Computed values

Crystal; Case; Method; Result
Sn(OH)3-OSn(OH)3 cluster model of SnO2 in the second intermediate state of tin–oxygen bond scission by HF2⁻ in water; "1 further explicit water, etchant at 1 mol/L, a path on which the metal first binds the new group; at this point: with the bond whole and a new group other than water on the metal"; B3LYP-D4/C-PCM; "Sn–O distance to the leaving group 2.136 Å; new Sn–F bond length 2.022 Å; angle between the newly bound group and the leaving group at the reaction center 178 degrees"
second intermediate in the aqueous cleavage of the Sn-O bond of Sn(OH)3-OSn(OH)3 (a cluster model of SnO2) by H2O2 (keeping its O-O bond); "3 further explicit waters, etchant at 1 mol/L, a path on which the metal first binds the new group; at this point: with the bond whole and a new group other than water on the metal"; B3LYP-D4/C-PCM; Sn–O distance to the leaving group 2.121 Å
Sn(OH)3-OSn(OH)2CH3 (solvent: water); starting structure, before any attack on the bond at the dash; B3LYP-D4/C-PCM; Sn–O distance to the leaving group 1.967 Å
gaseous Sn(OtBu)4; -; PBE0-D3(BJ); "Sn-O bond distance, center to ligand 1.950 Å; q(Sn) of the central atom, IAO 1.77 e; atoms-in-molecules (AIM) charge of the central Sn atom 2.46 e"
second transition state in the aqueous cleavage of the Sn-O bond of Sn(OH)3-OSn(OH)2CH3 (a cluster model of a tin-oxo resist) by H2O2 (keeping its O-O bond); "3 further explicit waters, etchant at 1 mol/L, a path on which the metal first binds the new group; at this point: 2 H transfers"; B3LYP-D4/C-PCM; "Sn–O distance to the leaving group 2.227 Å; abs(ν_imag) 419 cm⁻¹"
the first transition state in the aqueous cleavage of the Sn-O bond of Sn(OH)3-OSn(OH)3 (a cluster model of SnO2) by F⁻; "2 further explicit waters, etchant at 1 mol/L, a path on which the metal first binds the new group; at this point: Sn-F forms and H transfer"; B3LYP-D4/C-PCM; "Sn–O distance to the leaving group 2.159 Å; abs(ν_imag) 59 cm⁻¹; Sn-F distance (forming bond) 3.124 Å; ∠(incoming group···central atom–leaving group) 78 degrees"
first transition state in the aqueous cleavage of the Sn-O bond of Sn(OH)3-OSi(OH)3 (a cluster model of a silicate of Sn) by H2O2 (keeping its O-O bond); "3 further explicit waters, etchant at 1 mol/L, a path on which the metal first binds the new group; at this point: Sn-O forms"; B3LYP-D4/C-PCM; "Sn–O distance to the leaving group 2.027 Å; abs(ν_imag) 83 cm⁻¹; Sn-O distance (forming bond) 3.177 Å; ∠(incoming group···central atom–leaving group) 89 degrees"
first transition state in the aqueous cleavage of the Sn-O bond of Sn(OH)3-OZn(OH)(H2O)2 (a cluster model of an oxide of In, Ga, Zn or Sn, such as IGZO or ITO) by F⁻; "3 further explicit waters, etchant at 1 mol/L, a path on which the metal first binds the new group; at this point: Sn-F forms"; B3LYP-D4/C-PCM; "Sn–O distance to the leaving group 2.094 Å; abs(ν_imag) 90 cm⁻¹; Sn-F distance (forming bond) 3.030 Å; ∠(incoming group···central atom–leaving group) 77 degrees"
gaseous Sn(OMe)3⁺; singlet, cation of: trimethoxotin; ωB97X-D3(BJ); "r(Sn-O) (center to ligand) 1.887 Å; θ_O-Sn-O 120 degrees"
gaseous Sn(OtBu)3⁺; singlet, cation of: tris(tert-butoxo)tin; ωB97X-D3(BJ); "r(Sn-O) (center to ligand) 1.894 Å; θ_O-Sn-O 120 degrees"
gaseous SnOCl; name: chlorooxotin; ωB97X-D3(BJ); "Sn–O distance 1.986 Å; Sn–Cl distance 2.346 Å; Cl-Sn-O bond angle 93 degrees"
the transition state in the aqueous cleavage of the Sn-O bond of Sn(OH)3-OSn(OH)3 (a cluster model of SnO2) by OH⁻; "6 further explicit waters, etchant at 1 mol/L, hydrolysis; at this point: Sn-O breaks"; B3LYP-D4/C-PCM; "Sn–O distance to the leaving group 3.180 Å; abs(ν_imag) 90 cm⁻¹"